trigonal HgCdSeTe in P3m1; DFT-PBEsol; density 6.893 g/cm^3; average nearest-neighbor distance 2.697 angstrom; length of lattice vector a 4.453 angstrom; unit-cell edge length c 7.290 angstrom; mean bond length between the Cd site and its 4 nearest neighbours 2.714 angstrom
ZrTaNb2N4 in P-6m2, +3% uniaxial strain along [0001]; r2SCAN+rVV10; average DOS within approximately ±0.2 eV of the Fermi level 0.220 states/eV per atom
orthorhombic Fe14CoNi in Cmmm, biaxial ε_∥ = -0.5%, (001) plane; EAM (force field); strain-induced change in total energy 0.618 meV per atom; mean in-plane stress (negative in compression) -1.713 GPa
CoNi3Si8 in C2/m, -1% uniaxial strain along [010]; GFN1-xTB (tight binding); strain-induced change in total energy 0.132 meV per atom; σ (uniaxial, tension positive) -0.313 GPa